formula & space group & system & theory & result \\
\hline
Ru2NiB2 & P4/mbm & neutral Ru vacancy, 40-atom cell & DFT (r2SCAN) & density of electronic states g(E) within roughly 0.4 eV on either side of the Fermi level 0.604 states/eV per atom \\
ordered CuIn₀.₅Al₀.₅O₂ & Pmma & neutral Cu on the In site, pure-element reservoirs, 32-atom supercell & DFT (r2SCAN) & defect formation enthalpy ΔH_f 2.52 eV \\
ordered Ga₀.₈Al₀.₂P₀.₂Sb₀.₈ & Imm2 & - & hybrid DFT (HSE06) & theoretical E_gap 0.87 eV \\
In₆Rh₄La & I4̄2m & (001)-oriented surface, 14.9 Å thick layer & r2SCAN+SOC & density of electronic states g(E) within roughly 0.2 eV on either side of the Fermi level 0.502 states/eV per atom \\